| Formula | Case | Method | Remark | Result |
|---|---|---|---|---|
| Cu(100) (clean surface) | ordered monolayer of the carboxylic acid C9H18O2 (R-COOH → RCOO* + ½ H2, R = octyl) | optB88-vdW on rev-vdW-DF2 geometries | this kind of calculation missed its lab check | surface density that minimises the energy per adsorbed molecule (3.94, 4.51 and 5.26 compared) 5.26 molecules/nm² |
| bare Cu2O(111) | ordered monolayer of the sulfonic acid C8H18O3S (R-SO3H → RSO3* + H*, R = octyl, H* on a surface anion) | optB88-vdW on rev-vdW-DF2 geometries | this kind of calculation missed its lab check; a non-stoichiometric surface may be more stable; at one density or more, not every molecule is bonded to the surface; at one density or more, protons moved, so the layer isn't quite the equation's product; at one density or more, includes a rearrangement of the surface | preferred areal density based on per-molecule energy (3.23 versus 4.84) 3.23 molecules/nm² |
| adsorbate-free α-Al2O3(0001) | ordered monolayer of the carboxylic acid C12H24O3 (R-COOH → RCOO* + H*, R = 11-hydroxyundecyl, H* on a surface anion) | r²SCAN+rVV10 on rev-vdW-DF2 geometries | this kind of calculation missed its lab check | surface density that minimises the energy per adsorbed molecule (2.56, 3.41 and 5.11 compared) 3.41 molecules/nm² |
| clean (-111) surface of monoclinic HfO2 | ordered monolayer of the sulfonic acid C8H18O3S (R-SO3H → RSO3* + H*, R = octyl, H* on a surface anion) | r²SCAN+rVV10 on rev-vdW-DF2 geometries | this kind of calculation missed its lab check | preferred areal density based on per-molecule energy (2.29 versus 4.58) 2.29 molecules/nm² |
| bare Au(111) | ordered monolayer of the phosphonic acid C8H19O3P (R-PO(OH)2 → RPO3H* + ½ H2, R = octyl) | optB88-vdW on rev-vdW-DF2 geometries | this kind of calculation missed its lab check; without the herringbone reconstruction | surface density that minimises the energy per adsorbed molecule (3.43, 3.92 and 4.58 compared) 4.58 molecules/nm² |
| Mo(110) (clean surface) | ordered monolayer of the sulfonic acid C12H26O3S (R-SO3H → RSO3* + ½ H2, R = dodecyl) | r²SCAN+rVV10 on rev-vdW-DF2 geometries | this kind of calculation missed its lab check | surface density that minimises the energy per adsorbed molecule (3.58, 4.09 and 4.77 compared) 4.77 molecules/nm² |
| unmodified TiN (100) surface | ordered monolayer of the alkyne C14H26 (R-C≡CH → RCC* + ½ H2, R = dodecyl) | BEEF-vdW on rev-vdW-DF2 geometries | this kind of calculation missed its lab check | surface density that minimises the energy per adsorbed molecule (3.2, 3.74 and 4.48 compared) 4.48 molecules/nm² |
| W(110) (clean surface) | ordered monolayer of the phosphonic acid C2H7O3P (R-PO(OH)2 → RPO3H* + ½ H2, R = ethyl) | optB88-vdW on rev-vdW-DF2 geometries | this kind of calculation missed its lab check | surface density that minimises the energy per adsorbed molecule (3.54, 4.04 and 4.72 compared) 4.72 molecules/nm² |
| Ru(0001) (clean surface) | ordered monolayer of the thiol C4H10S (R-SH → RS* + ½ H2, R = butyl) | rev-vdW-DF2 | this kind of calculation missed its lab check | surface density that minimises the energy per adsorbed molecule (3.97, 4.54 and 5.29 compared) 3.97 molecules/nm² |
| α-cristobalite SiO2(101) with 4.9 Q³ silanols per nm² | ordered monolayer of the silanetriol C12H28O3Si (O-H* + R-Si(OH)3 → O-Si(OH)2R* + H2O, R = dodecyl) | BEEF-vdW on rev-vdW-DF2 geometries | this kind of calculation missed its lab check; the silanes aren't cross-linked | preferred areal density based on per-molecule energy (2.45 versus 4.9) 2.45 molecules/nm² |
| Ta(110) (clean surface) | ordered monolayer of the thiol C10H5F17S (R-SH → RS* + ½ H2, R = 1H,1H,2H,2H-perfluorodecyl) | optB88-vdW on rev-vdW-DF2 geometries | this kind of calculation missed its lab check | surface density that minimises the energy per adsorbed molecule (2.61, 3.26 and 3.72 compared) 3.26 molecules/nm² |
| Ag(111) (clean surface) | ordered monolayer of the phosphonic acid C18H39O3P (R-PO(OH)2 → RPO3H* + ½ H2, R = octadecyl) | optB88-vdW on rev-vdW-DF2 geometries | this kind of calculation missed its lab check | surface density that minimises the energy per adsorbed molecule (3.47, 3.97 and 4.63 compared) 3.97 molecules/nm² |
| Si(100)-(2×1), with one H on each dimer atom | ordered monolayer of the alkene C12H7F17 (Si-H* + R-CH=CH2 → Si-CH2CH2R*, R = 1H,1H,2H,2H-perfluorodecyl) | rev-vdW-DF2 | this kind of calculation missed its lab check | preferred areal density based on per-molecule energy (2.26 versus 3.38) 3.38 molecules/nm² |
| bare Co(0001) | ordered monolayer of the phosphonic acid C12H27O3P (R-PO(OH)2 → RPO3* + H2, R = dodecyl) | rev-vdW-DF2 | this kind of calculation missed its lab check | surface density that minimises the energy per adsorbed molecule (3.17, 3.81 and 4.76 compared) 4.76 molecules/nm² |
| clean (101) facet of anatase-phase TiO2 | ordered monolayer of the carboxylic acid C13H26O2 (R-COOH → RCOO* + H*, R = dodecyl, H* on a surface anion) | optB88-vdW on rev-vdW-DF2 geometries | this kind of calculation missed its lab check | surface density that minimises the energy per adsorbed molecule (2.58, 3.45 and 5.17 compared) 3.45 molecules/nm² |
| clean (001) surface of monoclinic WO3 | ordered monolayer of the carboxylic acid C13H10O2 (R-COOH → RCOO* + H*, R = biphenyl-4-yl, H* on a surface anion) | BEEF-vdW on rev-vdW-DF2 geometries | this kind of calculation missed its lab check; at one density or more, protons moved, so the layer isn't quite the equation's product | preferred areal density based on per-molecule energy (1.84 versus 3.69) 3.69 molecules/nm² |
| clean (-111) surface of monoclinic ZrO2 | ordered monolayer of the carboxylic acid C9H18O2 (R-COOH → RCOO* + H*, R = octyl, H* on a surface anion) | rev-vdW-DF2 | this kind of calculation missed its lab check | preferred areal density based on per-molecule energy (2.25 versus 4.51) 2.25 molecules/nm² |